Compound	Space group	System	Method	Remark	Result
amorphous SiO₂ with a surface OH density of 4.1 nm⁻²	-	surface O atom (bonded to Si, and to Ru of the adsorbate; 1.1 Å below the adsorbate-free surface's top heavy atom; one of 2 alike) beside the adsorbed product of the step O-H* + O-Ru(EtCp)* → (O)2Ru* + EtCpH (earlier: Ru(EtCp)(dmpd) binds at O-H and loses dmpd as Hdmpd; dmpd = 2,4-dimethylpentadienyl), coverage 0.69 per nm²	HSE06 ΔSCF on r2SCAN+rVV10 geometries	its lab check passed, but had no case like this; one small patch, and a learned potential made the glass; the surface is metastable, as it has a lower form; the product may have lower forms	O 1s binding energy (referenced to the vacuum level of the adsorbate-free surface, calibrated to one measured line) 536.59 eV; E_B(O 1s) − E_B(substrate O 1s) -1.58 eV
individual N atom on an uncovered InP(110) substrate	-	-	GGA-PBEsol	not checked against measurements; the adatom is metastable, as it's lower once it enters or rearranges the surface	adatom binding energy relative to the free atom (negative = bound) -3.629 eV
CH2CO adsorbed on Al/Ru-terminated RuAl(110)	-	-	rev-vdW-DF2	some starts fell apart, so it may be short-lived	C–O bond distance in the adsorbate 1.36 Å
monoclinic gallium sesquioxide	-	iron dopant on a gallium site next to a fluorine dopant on an oxygen site, charge +1, spin 5/2, on the O site with 3 Ga at a mean 1.91 Å and the Ga site with 6 O at a mean 2.00 Å, about C1 symmetry, nucleus: O with 2 Ga at 1.84 to 1.85 Å and 1 Fe at 1.93 Å, 1.93 Å from the atom with the most spin	HSE	-	principal component of A(¹⁷O) with the smallest absolute value -11.7 MHz; oxygen-17 hyperfine interaction tensor eigenvalue with the middle absolute value -15.3 MHz; principal component of A(¹⁷O) with the largest absolute value -18.5 MHz; core-polarization contribution to the ¹⁷O isotropic hyperfine coupling constant 3.16 MHz
gaseous ZrCl3(hfac)	-	name: trichloro(hexafluoroacetylacetonato)zirconium	G0W0@ωB97X-D3(BJ)//ωB97X-D3(BJ)	not checked against measurements	binding energy of occupied level 31 counted down from the HOMO, degenerate levels counted once 39.0 eV; binding energy of occupied level 32 counted down from the HOMO, degenerate levels counted once 39.0 eV
pristine W(110)	-	surface W atom (bonded to 10 W, and to N of the adsorbate; 0.2 Å above the adsorbate-free surface's top heavy atom; one of 3 alike) beside reacted Mo(NtBu)2(NMe2)2 (split into C10H24MoN3 (on W) and C2H6N (on W)), coverage 0.67 per nm²	PBEsol ΔSCF on r2SCAN+rVV10 geometries	its lab check passed, but had no case like this; other products may be lower	W 4f7/2 BE (vs. E_F, one-point calibration to experiment) 31.35 eV; E_B(W 4f7/2) − E_B(substrate W 4f7/2) -0.04 eV
In-Zn-O in the amorphous phase (In:Zn at. ratio 5:1)	-	O atom (bonded to 3 In and 1 Zn; 2.97 Å from the defect) at an O vacancy (charge +2; the missing O was bonded to 4 In; nearest metals In at 2.2 Å, In at 2.2 Å, In at 2.4 Å, In at 2.4 Å and In at 3.0 Å)	HSE06 on r2SCAN geometries	such values missed their lab check; a learned potential made the glass	¹⁷O NMR quadrupolar coupling parameter C_Q 4.22 MHz
β-trisilicon tetranitride	-	nitrogen vacancy next to a carbon dopant on a silicon site, on the N site with 3 Si neighbours at a mean 1.74 Å, net spin 1 μB at charge -2 and 0 μB at charge -3, in a metastable form at charge -2	HISS	it has rearranged away from the named sites; the same atoms are lower as another defect; this method missed its lab check	trap level E_t − E_v (3-/2-) 4.35 eV; trap depth E_c − E_t (3-/2-) 2.27 eV
HF-modified α-Al₂O₃(0001) (2.9 molecules/nm² adsorbed on the bare surface)	-	removal of one surface atom as H2O(g), 1.37 nm² cell	RPBE//r2SCAN+rVV10	not checked against measurements; an upper bound	E_rem, lowest value among the sites found, any ligands sourced from the surface 1.78 eV
V_GaH_3 complex near the Al₂O₃/GaN(0001) interface	-	3.4 Å into the GaN from interface 1, the Ga face, (0001), of GaN against Al2O3	r²SCAN	one site in one model; the defect moves or rebonds away from this site; includes a wider rearrangement of the stack; not checked against measurements	binding energy (positive if bound) relative to 3 separate atoms of interstitial H 5.1 Å into the GaN (Fermi level at the VBM of GaN) 2.85 eV; binding energy (positive if bound) relative to 3 separate atoms of interstitial H 5.1 Å into the GaN (Fermi level at mid-gap of GaN) 9.64 eV
ZrO₂(-111) (monoclinic, fluorinated surface, 18.0 F/nm²)	-	reaction Zr* + 4 F* + 4 CH3SH(g) → Zr vacancy + Zr(SCH3)4(g) + 4 HF(g) at a top Zr atom (originally bonded to 6 F; already out on the surface, 6.4 Å from its lattice site), in a rebuilt form of the surface, 1.33 nm² cell	r2SCAN+rVV10	this method missed its lab check on which materials etch; the surface has many rebuilt forms, and lower ones may exist; the surface is metastable, as it has a lower form	energy of the overall reaction per atom removed 6.10 eV
Be+Sn co-substituted rocksalt AlN (cation-site fractions: 4.17% Be, 4.17% Sn)	-	stress-free, one quasi-random Al44Be2Sn2N48 cell	r2SCAN+rVV10	-	volume per cation 16.74 Å3
wurtzite InN	P63mc	Si on In's site, charge +1, no free-carrier scattering, 1e20 defects/cm³	HSE06 (partly with r2SCAN force constants) + T-matrix and Boltzmann transport	the same calculation in r2SCAN missed its lab check on dopants that give free carriers; the defect's scattering is probably a little low	defect contribution to the mean phonon scattering rate at 0.5 THz 0.019 ns⁻¹; defect contribution to the mean phonon scattering rate at 1 THz 0.31 ns⁻¹; defect contribution to the mean phonon scattering rate at 1.5 THz 1.6 ns⁻¹; defect contribution to the mean phonon scattering rate at 2 THz 5.0 ns⁻¹; defect contribution to the mean phonon scattering rate at 3 THz 35 ns⁻¹; defect contribution to the mean phonon scattering rate at 4 THz 59 ns⁻¹
substitutional Ga on the Zr site in amorphous Ru₅₀Zr₅₀	-	mean over sites	r²SCAN	not checked against measurements; a learned potential made the glass; only 1 site gave a value; sites were chosen for an easy hop of the host's atom	binding energy to a neighboring Zr vacancy (positive = attractive) 0.01 eV; vacancy-mediated migration barrier into an adjacent Zr vacancy 0.23 eV
Ga-Zn-O in the amorphous phase (Ga:Zn at. ratio 1:2)	-	O atom (bonded to 1 Ga and 2 Zn; 2.92 Å from the defect) at an O vacancy holding two H (charge 0; as two H on metals; the missing O was bonded to 1 Ga and 3 Zn; nearest metals Zn at 2.0 Å, Ga at 2.2 Å, Zn at 2.3 Å, Zn at 2.3 Å and Ga at 3.3 Å)	HSE06 on r2SCAN geometries	such values missed their lab check; a learned potential made the glass	¹⁷O NMR quadrupolar coupling parameter C_Q 4.56 MHz
the aqueous cleavage of the Si-N bond of SiF3-NHSi(NH2)3 (a cluster model of silicon nitride) by HF2⁻	-	3 further explicit waters, etchant at 1 mol/L, associative path	r2SCAN-D4/SMD//B3LYP-D4	this method missed its lab check; another path, with a much lower barrier, may be taken instead; ωB97M-V's Si-N barriers are far below those from measured etch rates	free energy of activation ΔG_act (25 °C, max. rise from reactants or any prior minimum) 38.2 kJ mol⁻¹; log10 of the per-bond transition state theory rate in s⁻¹ at 25 °C in 1 M etchant 6.1